First-principles data

| Crystal | Symmetry | Method | Bulk modulus K [GPa] |
|---|---|---|---|
| CaHfAu2 | P4/mmm | PBEsol | 89 |
| trigonal In6PAs4Sb | P3m1, No. 156 | PBEsol | 54 |
| orthorhombic Ba4PBr5 | Immm, No. 71 | PET-OMat-S (machine-learned potential) | 17 |
| cubic Pd3PtSi8 | Pm-3m, No. 221 | SevenNet-0 (machine-learned potential) | 121 |
| Ba2ZrTaO6 | Fm-3m | PBEsol | 177 |
| In2Sb2SeSTe4 | Cm | PET-MAD-S 1.6+D3(BJ) (machine-learned potential) | 29 |
| tetragonal Na2Ba2BiSb | P-4m2, No. 115 | PET-MAD-S 1.6 (machine-learned potential) | 22 |
| V4ZnAlN2 | P-6m2 | PET-OMat-S (machine-learned potential) | 154 |